DFT results

Calculations on an O atom (bonded to 1 In, 1 Ga and 1 Zn; 3.22 Å from the defect) at interstitial H (charge -1; as H on metal; nearest metals Ga at 1.6 Å, Ga at 2.4 Å, Ga at 2.7 Å, Ga at 2.8 Å and Zn at 3.4 Å) in a-In–Ga–Zn–O with cation ratio In:Ga:Zn = 1:2:1 with LAK on r²SCAN geometries (remark: such values missed their lab check; a learned potential made the glass; usually not the lowest form at this charge) yield a quadrupole coupling C_Q of ¹⁷O of 5.50 MHz. With HISS, we obtain for the P-for-Si substitution at an undercoordinated Si site (three Si–N back bonds, one dangling bond) near the interface in SiO2-capped Si3N4 (6.8 Å into the a-Si3N4 from interface 1) (remark: one site in one model; shallow levels aren't counted) a stable charge with the Fermi level at the VBM of amorphous Si3N4 of 2 e and a stable charge with the Fermi level at the CBM of amorphous Si3N4 of -2 e.